{"compound": "beta-Ga2O3", "space_group": "C2/m", "system": "mercury atom occupying a gallium lattice site (HgGa), Ga site, CN = 6 (O), d_avg = 2.00 Å, M = 2 μB (q = +1), 1 μB (q = 0)", "method": "r2SCAN", "remark": "from an extrapolated curve; such values missed their lab check", "E(q = +1, Req of q = 0) − E(q = +1, Req of q = +1) [eV]": 0.66, "HR factor, q = +1, starting at the q = 0 geometry": 16}